Computed values

GGA-PBEsol predicts that a Sr atom occupying a Ba lattice site (Sr_Ba) in cubic Ba2NbIrO6 (#225) (1-in-8 replacement) has a computed max. energy gap near E_F of 1.296 eV and a computed energy gap between occupied and unoccupied states of 1.296 eV.

r²SCAN predicts that tetragonal Mn4NiPd5Cu2 (#139) has a density ρ of 9.251 g cm⁻³, an avg. NN distance r_NN of 2.623 Å, a unit-cell edge length a of 4.349 Å, a c of 17.80 Å, an average nearest-neighbor distance around Pd (CN = 14) of 2.805 Å and an average nearest-neighbor distance around Ni (CN = 14) of 2.813 Å.

AM05 predicts that a Ga atom occupying a Zn lattice site (Ga_Zn) in pyrite-type ZnO2 (1-in-16 replacement) has a computed energy gap between occupied and unoccupied states of 0.000 eV.

GGA-PBEsol gives a neutral La-on-Pd antisite in LaPdZnGe2 (I-4m2) (25-atom cell, from the pure elements) an energy of formation of 3.22 eV.

HSE12s+SOC gives monoclinic In2BiSe (#12) a density of states within about 0.4 eV of the Fermi energy of 0.330 states/eV per atom.

PET-OMat-S (machine-learned potential) predicts that a neutral In vacancy (V_In) (next to 3 N) in trigonal In4N2PAs (#156) (pure-element reservoirs, 32-atom supercell) has an energy of formation of 3.62 eV.

GGA-PBEsol predicts that Hf substituting for W in TaWMo3N5 (P3m1) (1 in 4) has a substitution energy E_sub of -3.22 eV.

LDA predicts that a neutral As vacancy (V_As) in tetragonal CuCoAs (#129) (pure-element reservoirs, 24-atom supercell) (remark: doubtful: it includes the strain energy of another functional's geometry) has an energy of formation of 2.27 eV.

HSE predicts that a neutral Hf vacancy (V_Hf) (site 3 of 3) in hexagonal Hf5MoN6 (#187) (48-atom host supercell) has a density of states within about 0.4 eV of the Fermi energy of 0.274 states/eV per atom.

rev-vdW-DF2 gives a 2D slab of monoclinic BiInSb2Te6 (#6) (thickness 1 layer) (remark: doubtful: the gap is so narrow that the bands may be inverted) a direction-averaged hole mass m_h (harmonic mean) of 0.463 m_0.

v2-sregTM gives the (110) surface plane of monoclinic SnSeTe (#12) (t_film = 7.6 Å) a WF of 4.90 eV.

MACE-MPA-0 (machine-learned potential) gives Al5P3AsSb (R3m) a ΔH_f of -0.46 eV/atom.